crystal & symmetry & system & method & conduction band minimum below the vacuum level [eV] \\
\hline
Sr$_{2}$NbMoO$_{6}$ & C2/m, monoclinic & (100)-oriented surface, 2 O termination above NbMo, from the bulk band edges & r2SCAN+U & 2.52 \\
K$_{2}$S$_{2}$O$_{8}$ & P$\bar{1}$, triclinic & (001)-oriented surface, O termination above O and K, from the bulk band edges & r2SCAN & 2.58 \\
As2Se3 & P-3m1 & (0001) surface, ending in Se over As, from the bulk band edges & r2SCAN+rVV10 & 4.63 \\
SrZn$_{2}$F$_{6}$ & P$\bar{3}$1m, trigonal & (10$\bar{1}$0)-oriented surface, a half layer of SrF$_{2}$ termination above Zn, from the bulk band edges & HSE06 & 2.15 \\
MgGa$_{2}$O$_{4}$ & P4$_{1}$22, tetragonal & (110)-oriented surface, a half layer of Ga termination above MgGaO$_{4}$, from the bulk band edges & HSE06 & 2.56 \\
Bi$_{2}$AlSe$_{2}$BrCl$_{4}$ & P$\bar{1}$, triclinic & (010)-oriented surface, Cl termination above a half layer of Br and Bi, from the bulk band edges & r2SCAN+rVV10 & 5.15 \\
ZnMn2O4 & I41/amd & (110) surface, ending in half a plane of Zn over 2 O, from the bulk band edges & HSE06 & 2.83 \\
Zr$_{2}$O(AsO$_{4}$)$_{2}$ & C2/m, monoclinic & (100)-oriented surface, ZrO$_{3}$ termination above O, from the bulk band edges & r2SCAN & 2.43 \\